| formula | symmetry | theory | remark | energy of formation [eV per atom] |
|---|---|---|---|---|
| Cu2Al2SeTe3 | C2 | PBEsol+D3 | doubtful: it includes the strain energy of another functional's geometry | -0.33 |